First-principles data

- SrMgCl₄ (I4₁/a): r2SCAN+rVV10 formation energy -2.55 eV/atom
- Li₂Cu₂SiTe₄ (Pnma): r2SCAN formation energy -0.45 eV/atom